compound & space group & system & functional & result \\
\hline
cubic TaRu₃ & Pm3̄m, no. 221 & +1.5% [110] uniaxial strain & LDA & density of states within about 0.2 eV of the Fermi energy 1.074 states/eV per atom; ⟨vF⟩ 4.976 10⁵ m/s \\
InGaN2 & Pmn21 & +1% uniaxial strain along [010] & PBE & mean atomic volume 13.8 Å^3/atom \\